## B20 RuGe [No. 198], Si(Ru), site fraction 1/16
r2SCAN results
energy of substitution: 2.0 eV

## CuPtF6 [P-1], Cr substituting for Pt, 1 in 6
PBEsol+DMFT results
largest persistent d-electron local moment in the paramagnet: 2.895 μB
maximum instantaneous local moment of a d shell: 3.027 μB

## monoclinic Pb4SnSe4Te [No. 8]
HSE06 results
a: 7.602 Å
unit-cell edge length b: 4.389 Å
c-axis length: 18.11 Å
crystallographic density D_x: 7.724 g/cm^3
average nearest-neighbor distance: 3.078 Å
∠(a, c) of the conventional cell: 98.05 °

## Ru2CoNiAl4 [I4/mmm], (100) surface, 10.4 Å film
PBEsol results
N(E) within ~0.2 eV of E_F: 0.660 states/eV per atom

## orthorhombic HfTi2O [No. 65]
PBEsol results
lowest zone-center optical phonon frequency (negative if imaginary): 155.9 1/cm

## tetragonal Zr5Te4 [No. 87], (001)-oriented surface, slab thickness = 5.7 Å
HISS results
N(E) within ~0.2 eV of E_F: 0.614 states/eV per atom

## tetragonal BaPd2Au4 [No. 139]
PET-MAD-S 1.6 (machine-learned potential) results
lowest zone-center optical phonon frequency (negative if imaginary): 43.36 1/cm

## Zr3AlC2 MAX phase
r2SCAN+SOC results
N(E) within ~0.4 eV of E_F: 0.266 states/eV per atom

## Mg5Zn [R32]
SCAN+rVV10 results
remark: doubtful
N(E) within ~0.4 eV of E_F: 0.311 states/eV per atom

## monoclinic Ca2Ni3O8 [No. 12], (110)-oriented surface, slab thickness = 10.0 Å
HSEsol results
EA: 4.5 eV

## tetragonal potassium pentafluoromanganate(III) [No. 123]
B3PW91 results
remark: not the ground state
theoretical energy band gap: 3.0 eV

## hexagonal CaPt6B2 [No. 191], (10-11)-oriented surface, slab thickness = 7.2 Å
HSE06 results
work function Φ: 5.0 eV

## wurtzite gallium monophosphide [No. 186], Fe(Ga), site fraction 1/18
DD-PBE0 results
theoretical energy of the lowest unoccupied state relative to the highest occupied state: 0.739 eV
M_tot per cell: 1 μB
maximum site-projected spin moment: 1.592 μB

## tetragonal VMo [No. 129], (100)-oriented surface, slab thickness = 12.2 Å
LDA results
remark: doubtful: the cells may differ in a second way, such as a distortion that only some of them made, so their differences needn't come from the stated change
N(E) within ~0.2 eV of E_F: 0.955 states/eV per atom

## orthorhombic ordered In0.6Al0.4As0.6Sb0.4 [No. 44]
r2SCAN+D3(BJ)-ATM results
formation energy per atom: -0.3 eV/atom

## monoclinic ordered MoSSe0.5Te0.5 [No. 6], two-dimensional (2D) nanosheet, number of layers: 4
r2SCAN+D3(BJ) results
remark: doubtful
VBM depth below vacuum: 3.8 eV

## tetragonal Zr2WSi2 [No. 127], neutral V(Zr), 30-atom simulation cell, with respect to the elemental phases
PBEsol results
formation enthalpy: 4.7 eV

## rhombohedral gold [No. 166]
PBEsol results
N(E) within ~0.2 eV of E_F: 0.291 states/eV per atom
mean Fermi speed: 12.68 10⁵ m/s

## trigonal Pt3TeS2Se3 [No. 156]
optB88-vdW results
remark: doubtful
N(E) within ~0.4 eV of E_F: 0.245 states/eV per atom

## monoclinic ordered Sn0.5Ge0.5S0.5Se0.5 [No. 11], two-dimensional (2D) nanosheet, 1L nanosheet
rev-vdW-DF2 results
formation energy per atom: -0.4 eV/atom

## rhombohedral PtNi3GeSi3 [No. 146], As(Ge), site fraction 1/4
HSEsol results
remark: doubtful: the average over energy may be far from the value at the Fermi level itself, and can even change the other way
N(E) within ~0.4 eV of E_F: 0.260 states/eV per atom

## monoclinic SrAu6Ga2 [No. 12], neutral V(Sr), 36-atom simulation cell, with respect to the elemental phases
r2SCAN-L results
remark: doubtful: it includes the strain energy of another functional's geometry
formation enthalpy: 3.3 eV

## trigonal Ga3NPAs [No. 156], Si(As) (site 1 of 2), site fraction 1/8
r2SCAN results
a: 3.685 Å
c-axis length: 18.20 Å
mean dopant-site bond length (CN = 4): 2.342 Å
relative variation of the volume per atom: -0.494 %

## WMo2Se2Te4 [P-6m2], Bi substituting for Te (site 2 of 2), 1 in 16
r2SCAN results
remark: doubtful: it includes the strain energy of another functional's geometry
energy of substitution: 1.4 eV